{"formula": "Nd3Ti3O8Se2", "sg": "P21/m, #11", "xc": "r²SCAN+U", "average Nd Bader charge [e]": 2.12, "average Ti Bader charge [e]": 2.23, "average O Bader charge [e]": -1.31, "average Se Bader charge [e]": -1.29}
{"formula": "Tl3FeF6", "sg": "P21/c, #14", "xc": "r²SCAN+U", "average Tl Bader charge [e]": 0.88, "average Fe Bader charge [e]": 2.12, "average F Bader charge [e]": -0.79}
{"formula": "V2Cr4Ga3C3", "sg": "C2/c", "xc": "DFT-r2SCAN", "average V Bader charge [e]": 1.26, "average Cr Bader charge [e]": 0.93, "average Ga Bader charge [e]": -0.46, "average C Bader charge [e]": -1.62}
{"formula": "NaLiRhCl6", "sg": "P-31c, #163", "xc": "DFT-r2SCAN", "average Na Bader charge [e]": 0.89, "average Li Bader charge [e]": 0.91, "average Rh Bader charge [e]": 1.17, "average Cl Bader charge [e]": -0.50}
{"formula": "LaMnF5", "sg": "C2/c", "xc": "r²SCAN+U", "average La Bader charge [e]": 2.38, "average Mn Bader charge [e]": 1.67, "average F Bader charge [e]": -0.81}
{"formula": "Ni2Pd", "sg": "I4/mmm, #139", "xc": "DFT-r2SCAN", "average Ni Bader charge [e]": 0.13, "average Pd Bader charge [e]": -0.26}
{"formula": "Hf5TiIn4", "sg": "P4/mmm, #123", "xc": "DFT-r2SCAN", "average Hf Bader charge [e]": 0.50, "average Ti Bader charge [e]": 0.67, "average In Bader charge [e]": -0.80}
{"formula": "La3RhBi", "sg": "Cmcm, #63", "xc": "r²SCAN+rVV10", "average La Bader charge [e]": 1.16, "average Rh Bader charge [e]": -1.85, "average Bi Bader charge [e]": -1.62}
{"formula": "Mg3CoAl3Ge2", "sg": "P-62m, #189", "xc": "DFT-r2SCAN", "average Mg Bader charge [e]": 1.60, "average Co Bader charge [e]": -3.84, "average Al Bader charge [e]": 1.29, "average Ge Bader charge [e]": -2.41}
{"formula": "RaAtF", "sg": "P4/nmm, #129", "xc": "r²SCAN+rVV10", "average Ra Bader charge [e]": 1.62, "average At Bader charge [e]": -0.73, "average F Bader charge [e]": -0.89}
{"formula": "MnP2S6", "sg": "R3, #146", "xc": "r²SCAN+rVV10", "average Mn Bader charge [e]": 1.33, "average P Bader charge [e]": 1.25, "average S Bader charge [e]": -0.64}
{"formula": "SrCuMnSe3", "sg": "Cmcm", "xc": "DFT-r2SCAN", "average Sr Bader charge [e]": 1.51, "average Cu Bader charge [e]": 0.38, "average Mn Bader charge [e]": 1.21, "average Se Bader charge [e]": -1.03}
{"formula": "C20H14MnO10", "sg": "P-1, #2", "xc": "r²SCAN+rVV10", "average Mn Bader charge [e]": 1.61, "average H Bader charge [e]": 0.26, "average C Bader charge [e]": 0.37, "average O Bader charge [e]": -1.25}
{"formula": "ScHfFeCo", "sg": "P4mm", "xc": "DFT-r2SCAN", "average Sc Bader charge [e]": 1.44, "average Hf Bader charge [e]": 1.30, "average Fe Bader charge [e]": -1.37, "average Co Bader charge [e]": -1.37}
{"formula": "Na3Tm2BiS6", "sg": "C2/m, #12", "xc": "DFT-r2SCAN", "average Na Bader charge [e]": 0.87, "average Tm Bader charge [e]": 1.98, "average Bi Bader charge [e]": 1.40, "average S Bader charge [e]": -1.33}
{"formula": "Y2Au4Al", "sg": "R-3m, #166", "xc": "DFT-r2SCAN", "average Y Bader charge [e]": 1.85, "average Au Bader charge [e]": -1.31, "average Al Bader charge [e]": 1.54}